DFT results

We ran MS1 on CuCdGe2As4 (I-4) (-1.2% biaxial strain in the (001) plane) (remark: doubtful: the average over energy may be far from the value at the Fermi level itself, and can even change the other way) and found that its DOS near EF (about ±0.2 eV) is 0.441 states/eV per atom. When CrCu5 (Cmmm) (on the lattice of CrPt5) is calculated with GGA-PBEsol, the DOS near EF (about ±0.2 eV) is 0.466 states/eV per atom, the near-EF spin polarization is -2.85 % and the maximum spin magnetic moment on a single atom is 3.533 Bohr magnetons.